Calculated properties

siliceous ferrierite (SiO2) (Immm) by at 0 K, the Pockels tensor -> largest clamped Pockels coefficient r 0.00 pm/V, largest clamped n³r over the permittivity along the field 0.00 pm/V, clamped n³r in the best direction 0.0 pm/V
Li₂CaMgP₂ (lithium calcium magnesium phosphide) (P3m1) by at 0 K, r²SCAN -> largest clamped Pockels coefficient r 1.71 pm/V, largest clamped n³r 34.1 pm/V, largest clamped n³r over the permittivity along the field 1.83 pm/V